DFT results

crystal, symmetry, functional, remark, result
monoclinic AsIS, No. 11, r2SCAN+D4, -, hole mass (harmonic mean over directions) 0.668 m_e
Cd2Zn3S2Se3, Imm2, DFT (PBEsol), -, hole mass (harmonic mean over directions) 0.255 m_e; shear modulus (Hill average) 22.98 GPa; Young's modulus (Hill average) 61.55 GPa; Poisson's ratio (Hill average) 0.339; longitudinal speed of sound in a polycrystal 4.272 km/s
Hf2ZrS4Se2, Cm, r2SCAN+rVV10, -, hole mass (harmonic mean over directions) 0.356 m_e
monoclinic Ge3Si3Sn4, No. 8, r2SCAN meta-GGA, doubtful: the gap is so narrow that the bands may be inverted, hole mass (harmonic mean over directions) 0.059 m_e
tetragonal GeO8SiTi2, No. 119, r2SCAN-L, -, hole mass (harmonic mean over directions) 2.096 m_e
monoclinic Ga2Li2Se3Te, No. 5, r2SCAN meta-GGA, -, hole mass (harmonic mean over directions) 0.465 m_e
monoclinic Hf3S8Sr2, No. 12, HLE16, -, hole mass (harmonic mean over directions) 2.082 m_e
rhombohedral Ga4P4SZn, No. 160, DFT (PBEsol), -, hole mass (harmonic mean over directions) 0.252 m_e
monoclinic PbS2Sn4Te4Zn, No. 8, r2SCAN meta-GGA, -, hole mass (harmonic mean over directions) 0.466 m_e; shear modulus (Hill average) 10.16 GPa; Young's modulus (Hill average) 26.32 GPa; Poisson's ratio (Hill average) 0.296; longitudinal speed of sound in a polycrystal 2.459 km/s
orthorhombic CaNO2Sb, No. 46, mBEEF, -, hole mass (harmonic mean over directions) 1.542 m_e
orthorhombic Mg2Se2SiTe2, No. 42, DFT (PBEsol), doubtful, hole mass (harmonic mean over directions) 0.747 m_e
tetragonal I3K2Na, No. 139, DFT-LDA, -, hole mass (harmonic mean over directions) 0.860 m_e; shear modulus (Hill average) 8.08 GPa; Young's modulus (Hill average) 21.24 GPa; elastic constant C11 29.32 GPa; elastic constant C12 22.32 GPa
RaSnCl6, R-3, DFT (PBEsol), -, hole mass (harmonic mean over directions) 1.821 m_e; shear modulus (Hill average) 11.35 GPa; Young's modulus (Hill average) 29.03 GPa; elastic constant C11 27.65 GPa; elastic constant C12 12.10 GPa; elastic constant C13 17.03 GPa
rhombohedral HgMgS2, No. 166, SCAN+rVV10, -, hole mass (harmonic mean over directions) 1.028 m_e
tetragonal GaNaSe2, No. 140, TM, -, hole mass (harmonic mean over directions) 0.620 m_e
rhombohedral Al2Ga2P3Sb, No. 160, r2SCAN meta-GGA, -, hole mass (harmonic mean over directions) 0.273 m_e